Within SevenNet-0 (machine-learned potential), Sc4N2SbTe (P-6m2) is found to have a wavenumber of the lowest-lying optical phonon at the Brillouin zone centre (negative if imaginary) of 64.62 cm-1.